Q: What does PBE0-D3(BJ)//ωB97X-D3(BJ) give for the gas-phase dissociative electron attachment e⁻ + TiCl3(NHMe) → TiCl2(NHMe) + Cl⁻ (remark: not checked against measurements)?
A: The reaction threshold energy from thermochemistry at 0 K is 0.52 eV.

Q: What does r2SCAN+rVV10 give for a free-standing (0001) film of 10 cation layers cut from α (corundum, R-3c) Ga2O3 (indexed on a 5.0 × 5.0 × 13.4 Å cell, bare) (remark: not checked against measurements; the k-mesh can miss a band edge)?
A: The electron affinity E_vac − E_C (bulk E_C, avg. of both faces) is 3.69 eV.